First-principles data

Formula & Symmetry & Case & Method & Remark & Result \\
\hline
(1 1 0)-oriented AuCu4 surface & I4/m, #87 & 4.1 Å film & r²SCAN+SOC & - & electronic DOS in a window of about ±0.2 eV centered on the Fermi energy 0.268 states/eV per atom \\
(1 1 0)-oriented CoNi2Cu surface & P4/mmm, #123 & 3.5 Å film & HSE12s & doubtful: the cells may be in different spin or electronic states, so their differences needn't come from the stated change & electronic DOS in a window of about ±0.2 eV centered on the Fermi energy 0.168 states/eV per atom; electron spin polarization in an energy window around EF -3.79 %; maximum atom-resolved spin moment 2.471 Bohr magnetons \\
Ti2RuB2 & P4/mbm & (100) surface, 8.7 Å film & DFT-r2SCAN & - & electronic DOS in a window of about ±0.2 eV centered on the Fermi energy 0.696 states/eV per atom \\
LaPdSn2 & Cmcm, #63 & - & DFT-r2SCAN & - & electronic DOS in a window of about ±0.2 eV centered on the Fermi energy 0.419 states/eV per atom \\
Ga2SnBi2 & I4/mmm & (101) surface, 3.7 Å film & PBEsol+D3 & doubtful & electronic DOS in a window of about ±0.2 eV centered on the Fermi energy 0.637 states/eV per atom \\
(0 0 1)-oriented V3Ru surface & Cmcm, #63 & 6.3 Å film & DFT-HSE06 & - & electronic DOS in a window of about ±0.2 eV centered on the Fermi energy 0.842 states/eV per atom \\
VHf2TaC4 & R-3m, #166 & - & DFT-PBEsol & - & electronic DOS in a window of about ±0.2 eV centered on the Fermi energy 0.325 states/eV per atom; G_VRH 208.4 GPa; VRH Young's modulus 503.3 GPa; elastic stiffness coefficient c11 555.3 GPa; elastic stiffness coefficient c12 138.0 GPa; elastic stiffness coefficient c13 166.5 GPa \\
(1 1 0)-oriented Zr5In3 surface & Fmmm, #69 & 5.1 Å film & HSE12 & - & electronic DOS in a window of about ±0.2 eV centered on the Fermi energy 0.659 states/eV per atom \\